DFT results

r2SCAN+SOC + Boltzmann transport gives LuOs2Si2 (I4/mmm) (remark: the same calculation in r2SCAN missed its lab check) an electron mean free path λ along a at 295 K, from the ρλ product and the phonon-limited resistivity of 5.18 nm, a phonon-limited electron mean free path at 295 K along the c axis, calculated as ρλ divided by the phonon-limited resistivity of 4.66 nm, a current-weighted average electronic mean free path in the a direction at 295 K of 5.73 nm and a current-weighted electron mean free path along the c axis at 295 K of 4.96 nm. r2SCAN + Boltzmann transport gives TaB (Cmcm) (remark: this method missed its lab check) an electron mean free path λ along a at 295 K, from the ρλ product and the phonon-limited resistivity of 16.6 nm, an electron mean free path λ along b at 295 K, from the ρλ product and the phonon-limited resistivity of 16.1 nm, a phonon-limited electron mean free path at 295 K along the c axis, calculated as ρλ divided by the phonon-limited resistivity of 16.7 nm, a current-weighted average electronic mean free path in the a direction at 295 K of 18.2 nm, an electron mean free path along [010], weighted by contribution to the current, at 295 K of 17.6 nm and a current-weighted electron mean free path along the c axis at 295 K of 18.1 nm. r2SCAN + Boltzmann transport gives V3B2 (P4/mbm) (remark: this method missed its lab check) an electron mean free path λ along a at 295 K, from the ρλ product and the phonon-limited resistivity of 14.2 nm, a phonon-limited electron mean free path at 295 K along the c axis, calculated as ρλ divided by the phonon-limited resistivity of 14.7 nm, a current-weighted average electronic mean free path in the a direction at 295 K of 15.8 nm and a current-weighted electron mean free path along the c axis at 295 K of 15.9 nm. r2SCAN+SOC + Boltzmann transport predicts that AuAl (P21/m) (remark: the same calculation in r2SCAN missed its lab check) has a λ_xx (ρλ/ρ_ph) at 295 K, along a of 9.50 nm, an electron mean free path at 295 K, as ρλ over the phonon-limited resistivity, yy, along b of 9.28 nm, a zz electron mean free path at 295 K, as ρλ over the phonon-limited resistivity of 10.9 nm, a λ_xx, current-weighted, at 295 K, along a of 9.95 nm, a λ_yy, current-weighted, at 295 K, along b of 10.7 nm and a current-weighted electron mean free path at 295 K, zz of 12.2 nm. PBEsol + Boltzmann transport predicts that AlCTi2 MAX phase (P6_3/mmc) (remark: the same calculation in r2SCAN missed its lab check) has an electron mean free path λ along a at 295 K, from the ρλ product and the phonon-limited resistivity of 15.2 nm, a phonon-limited electron mean free path at 295 K along the c axis, calculated as ρλ divided by the phonon-limited resistivity of 16.5 nm, a current-weighted average electronic mean free path in the a direction at 295 K of 15.9 nm and a current-weighted electron mean free path along the c axis at 295 K of 17.0 nm. PBEsol + Boltzmann transport gives full-Heusler Ga2IrLi (remark: the same calculation in r2SCAN missed its lab check) a phonon-limited electron mean free path at 295 K, calculated as ρλ divided by the phonon-limited resistivity of 4.84 nm and a λ_e (current-weighted, T = 295 K) of 5.40 nm. PBEsol + Boltzmann transport predicts that Ni3Sn (Pmmn) (cell chosen so that a < b) (remark: the same calculation in r2SCAN missed its lab check) has an electron mean free path λ along a at 295 K, from the ρλ product and the phonon-limited resistivity of 13.3 nm, an electron mean free path λ along b at 295 K, from the ρλ product and the phonon-limited resistivity of 14.2 nm, a phonon-limited electron mean free path at 295 K along the c axis, calculated as ρλ divided by the phonon-limited resistivity of 13.4 nm, a current-weighted average electronic mean free path in the a direction at 295 K of 14.3 nm, an electron mean free path along [010], weighted by contribution to the current, at 295 K of 14.9 nm and a current-weighted electron mean free path along the c axis at 295 K of 14.3 nm. RPBE + Boltzmann transport gives orthorhombic Cu3Ge (cell chosen so that a < b) (remark: the same calculation in r2SCAN missed its lab check) an electron mean free path λ along a at 295 K, from the ρλ product and the phonon-limited resistivity of 11.8 nm, an electron mean free path λ along b at 295 K, from the ρλ product and the phonon-limited resistivity of 10.4 nm, a phonon-limited electron mean free path at 295 K along the c axis, calculated as ρλ divided by the phonon-limited resistivity of 10.2 nm, a current-weighted average electronic mean free path in the a direction at 295 K of 12.2 nm, an electron mean free path along [010], weighted by contribution to the current, at 295 K of 10.7 nm and a current-weighted electron mean free path along the c axis at 295 K of 10.7 nm. r2SCAN + Boltzmann transport gives Mg (I4/mmm) (remark: in this method it relaxed into a higher symmetry; the lattice has imaginary phonons at 295 K in one or more functionals) an electron mean free path λ along a at 295 K, from the ρλ product and the phonon-limited resistivity of 24.8 nm, a phonon-limited electron mean free path at 295 K along the c axis, calculated as ρλ divided by the phonon-limited resistivity of 24.8 nm, a current-weighted average electronic mean free path in the a direction at 295 K of 25.9 nm and a current-weighted electron mean free path along the c axis at 295 K of 25.9 nm. RPBE + Boltzmann transport gives RuScSi (Pnma) (remark: the same calculation in r2SCAN missed its lab check; the mean free path is too short for Boltzmann transport to be reliable) an electron mean free path λ along a at 295 K, from the ρλ product and the phonon-limited resistivity of 1.78 nm, an electron mean free path λ along b at 295 K, from the ρλ product and the phonon-limited resistivity of 2.05 nm, a phonon-limited electron mean free path at 295 K along the c axis, calculated as ρλ divided by the phonon-limited resistivity of 1.79 nm, a current-weighted average electronic mean free path in the a direction at 295 K of 2.03 nm, an electron mean free path along [010], weighted by contribution to the current, at 295 K of 2.28 nm and a current-weighted electron mean free path along the c axis at 295 K of 2.00 nm. PBEsol + Boltzmann transport predicts that L12 In3Y (remark: the same calculation in r2SCAN missed its lab check) has a phonon-limited electron mean free path at 295 K, calculated as ρλ divided by the phonon-limited resistivity of 8.77 nm and a λ_e (current-weighted, T = 295 K) of 9.76 nm. r2SCAN + Boltzmann transport predicts that tetragonal Al3Zr (ZrAl3 prototype, tI16) (remark: this method missed its lab check) has an electron mean free path λ along a at 295 K, from the ρλ product and the phonon-limited resistivity of 19.5 nm, a phonon-limited electron mean free path at 295 K along the c axis, calculated as ρλ divided by the phonon-limited resistivity of 18.5 nm, a current-weighted average electronic mean free path in the a direction at 295 K of 20.5 nm and a current-weighted electron mean free path along the c axis at 295 K of 19.7 nm. RPBE + Boltzmann transport predicts that Mg2Ni3Si Laves phase (remark: the same calculation in r2SCAN missed its lab check) has an electron mean free path λ along a at 295 K, from the ρλ product and the phonon-limited resistivity of 11.1 nm, a phonon-limited electron mean free path at 295 K along the c axis, calculated as ρλ divided by the phonon-limited resistivity of 12.5 nm, a current-weighted average electronic mean free path in the a direction at 295 K of 13.4 nm and a current-weighted electron mean free path along the c axis at 295 K of 13.7 nm. RPBE + Boltzmann transport gives CrB-type ScSi (remark: the same calculation in r2SCAN missed its lab check) an electron mean free path λ along a at 295 K, from the ρλ product and the phonon-limited resistivity of 8.24 nm, an electron mean free path λ along b at 295 K, from the ρλ product and the phonon-limited resistivity of 9.47 nm, a phonon-limited electron mean free path at 295 K along the c axis, calculated as ρλ divided by the phonon-limited resistivity of 7.62 nm, a current-weighted average electronic mean free path in the a direction at 295 K of 8.53 nm, an electron mean free path along [010], weighted by contribution to the current, at 295 K of 9.76 nm and a current-weighted electron mean free path along the c axis at 295 K of 8.14 nm. r2SCAN + Boltzmann transport predicts that Al5W (P6322) (remark: this method missed its lab check) has an electron mean free path λ along a at 295 K, from the ρλ product and the phonon-limited resistivity of 23.7 nm, a phonon-limited electron mean free path at 295 K along the c axis, calculated as ρλ divided by the phonon-limited resistivity of 21.1 nm, a current-weighted average electronic mean free path in the a direction at 295 K of 24.2 nm and a current-weighted electron mean free path along the c axis at 295 K of 23.4 nm. PBEsol + Boltzmann transport gives LiPt (P-6m2) (remark: the same calculation in r2SCAN missed its lab check) an electron mean free path λ along a at 295 K, from the ρλ product and the phonon-limited resistivity of 21.1 nm, a phonon-limited electron mean free path at 295 K along the c axis, calculated as ρλ divided by the phonon-limited resistivity of 25.9 nm, a current-weighted average electronic mean free path in the a direction at 295 K of 22.4 nm and a current-weighted electron mean free path along the c axis at 295 K of 27.1 nm. PBEsol + Boltzmann transport predicts that Al3Pt2 (P-3m1) (remark: the same calculation in r2SCAN missed its lab check) has an electron mean free path λ along a at 295 K, from the ρλ product and the phonon-limited resistivity of 27.7 nm, a phonon-limited electron mean free path at 295 K along the c axis, calculated as ρλ divided by the phonon-limited resistivity of 30.1 nm, a current-weighted average electronic mean free path in the a direction at 295 K of 29.4 nm and a current-weighted electron mean free path along the c axis at 295 K of 31.9 nm. PBEsol + Boltzmann transport predicts that MgAg2Zn (Fm-3m) (remark: the same calculation in r2SCAN missed its lab check) has a phonon-limited electron mean free path at 295 K, calculated as ρλ divided by the phonon-limited resistivity of 18.5 nm and a λ_e (current-weighted, T = 295 K) of 19.5 nm. PBEsol + Boltzmann transport predicts that L21 AlCu2Sc (remark: the same calculation in r2SCAN missed its lab check) has a phonon-limited electron mean free path at 295 K, calculated as ρλ divided by the phonon-limited resistivity of 8.83 nm and a λ_e (current-weighted, T = 295 K) of 9.77 nm. r2SCAN + Boltzmann transport predicts that B2 ReTi (remark: this method missed its lab check) has a phonon-limited electron mean free path at 295 K, calculated as ρλ divided by the phonon-limited resistivity of 9.56 nm and a λ_e (current-weighted, T = 295 K) of 10.7 nm. RPBE + Boltzmann transport predicts that AgAlLi2 (F-43m) (remark: the same calculation in r2SCAN missed its lab check) has a phonon-limited electron mean free path at 295 K, calculated as ρλ divided by the phonon-limited resistivity of 12.4 nm and a λ_e (current-weighted, T = 295 K) of 12.9 nm. r2SCAN + Boltzmann transport predicts that B19 IrW (Pmma) (remark: this method missed its lab check) has an electron mean free path λ along a at 295 K, from the ρλ product and the phonon-limited resistivity of 5.89 nm, an electron mean free path λ along b at 295 K, from the ρλ product and the phonon-limited resistivity of 5.93 nm, a phonon-limited electron mean free path at 295 K along the c axis, calculated as ρλ divided by the phonon-limited resistivity of 8.02 nm, a current-weighted average electronic mean free path in the a direction at 295 K of 7.34 nm, an electron mean free path along [010], weighted by contribution to the current, at 295 K of 7.13 nm and a current-weighted electron mean free path along the c axis at 295 K of 8.99 nm. PBEsol + Boltzmann transport predicts that Hf2Si (I4/mcm) (remark: the same calculation in r2SCAN missed its lab check) has an electron mean free path λ along a at 295 K, from the ρλ product and the phonon-limited resistivity of 8.89 nm, a phonon-limited electron mean free path at 295 K along the c axis, calculated as ρλ divided by the phonon-limited resistivity of 8.65 nm, a current-weighted average electronic mean free path in the a direction at 295 K of 9.80 nm and a current-weighted electron mean free path along the c axis at 295 K of 9.87 nm. RPBE + Boltzmann transport predicts that Mg2Ni3P (R-3m) (remark: the same calculation in r2SCAN missed its lab check) has an electron mean free path λ along a at 295 K, from the ρλ product and the phonon-limited resistivity of 5.52 nm, a phonon-limited electron mean free path at 295 K along the c axis, calculated as ρλ divided by the phonon-limited resistivity of 5.68 nm, a current-weighted average electronic mean free path in the a direction at 295 K of 6.48 nm and a current-weighted electron mean free path along the c axis at 295 K of 6.11 nm. r2SCAN+SOC + Boltzmann transport gives B2 AlIr (remark: the same calculation in r2SCAN missed its lab check) a phonon-limited electron mean free path at 295 K, calculated as ρλ divided by the phonon-limited resistivity of 58.2 nm and a λ_e (current-weighted, T = 295 K) of 97.7 nm. RPBE + Boltzmann transport gives InLi2Pt (F-43m) (remark: the same calculation in r2SCAN missed its lab check) a phonon-limited electron mean free path at 295 K, calculated as ρλ divided by the phonon-limited resistivity of 9.40 nm and a λ_e (current-weighted, T = 295 K) of 10.0 nm. PBEsol + Boltzmann transport predicts that α-Cr2Ti (remark: the same calculation in r2SCAN missed its lab check) has a phonon-limited electron mean free path at 295 K, calculated as ρλ divided by the phonon-limited resistivity of 8.24 nm and a λ_e (current-weighted, T = 295 K) of 9.50 nm. PBEsol + Boltzmann transport predicts that face-centered cubic Ag has a phonon-limited electron mean free path at 295 K, calculated as ρλ divided by the phonon-limited resistivity of 52.4 nm and a λ_e (current-weighted, T = 295 K) of 53.9 nm. r2SCAN + Boltzmann transport predicts that CuNi2Ti (Pmmn) (cell chosen so that a < b) (remark: this method missed its lab check) has an electron mean free path λ along a at 295 K, from the ρλ product and the phonon-limited resistivity of 8.74 nm, an electron mean free path λ along b at 295 K, from the ρλ product and the phonon-limited resistivity of 8.16 nm, a phonon-limited electron mean free path at 295 K along the c axis, calculated as ρλ divided by the phonon-limited resistivity of 7.92 nm, a current-weighted average electronic mean free path in the a direction at 295 K of 9.58 nm, an electron mean free path along [010], weighted by contribution to the current, at 295 K of 9.37 nm and a current-weighted electron mean free path along the c axis at 295 K of 9.01 nm. r2SCAN+SOC + Boltzmann transport predicts that C40 TaSi2 (P6222) (remark: the same calculation in r2SCAN missed its lab check) has an electron mean free path λ along a at 295 K, from the ρλ product and the phonon-limited resistivity of 4.94 nm, a phonon-limited electron mean free path at 295 K along the c axis, calculated as ρλ divided by the phonon-limited resistivity of 9.77 nm, a current-weighted average electronic mean free path in the a direction at 295 K of 5.86 nm and a current-weighted electron mean free path along the c axis at 295 K of 13.1 nm. RPBE + Boltzmann transport gives body-centered cubic Nb (remark: the phonons aren't converged; the mean free path is too short for Boltzmann transport to be reliable) a phonon-limited electron mean free path at 295 K, calculated as ρλ divided by the phonon-limited resistivity of 2.27 nm and a λ_e (current-weighted, T = 295 K) of 2.64 nm. r2SCAN + Boltzmann transport predicts that A15 Mo3Si (Pm-3n) (remark: this method missed its lab check) has a phonon-limited electron mean free path at 295 K, calculated as ρλ divided by the phonon-limited resistivity of 7.38 nm and a λ_e (current-weighted, T = 295 K) of 7.68 nm.